DFT results

Q: What does DFT (LDA) give for AlB2SbAs2 (Cm)?
A: The volume is 17 Å³ per atom.